First-principles data

Q: What does r2SCAN+rVV10 give for Na2Th2In2N (space group P-3m1)?
A: The ΔEf is -0.53 eV per atom.

Q: What does r²SCAN give for Li2TaAl5 (space group P4/mmm)?
A: The volume per atom is 16.0 Å³/atom.